Q: What does PBEsol give for NiCuAl2 in P4/mmm, no. 123?
A: The volume is 12.2 Å³/atom.

Q: What does r2SCAN+rVV10 give for CdAlSbTe in R3m?
A: The volume is 31.6 Å³/atom.

Q: What does r2SCAN give for ScZrN2 in P63/mmc?
A: The volume is 11.7 Å³/atom.

Q: What does PBEsol give for Pb2Be4O7 in P63mc, no. 186?
A: The volume is 9.7 Å³/atom.

Q: What does r2SCAN give for ordered Ga0.5Al1.5S3 in Pc, no. 7?
A: The volume is 21.9 Å³/atom.

Q: What does r2SCAN give for LiGa2Al4SnAs7 in R3m, no. 160?
A: The volume is 23.5 Å³/atom.

Q: What does r2SCAN+rVV10 give for SrSn3S4 in R3?
A: The volume is 26.4 Å³/atom.

Q: What does r2SCAN+rVV10 give for HgPtTe2Cl2 in P-3m1, no. 164?
A: The volume is 26.4 Å³/atom.

Q: What does r2SCAN give for NaInO2 in R-3m?
A: The volume is 12.4 Å³/atom.

Q: What does r2SCAN+rVV10 give for Hg3In6P5S4 in I-4m2, no. 119?
A: The volume is 26.0 Å³/atom.

Task: estimate the r2SCAN result for Ge4NbN7 in F-43m, no. 216.
Answer: volume 12.9 Å³/atom

Q: What does r2SCANh give for LaYTi2O5S2 in I4mm, no. 107?
A: The volume is 15.4 Å³/atom.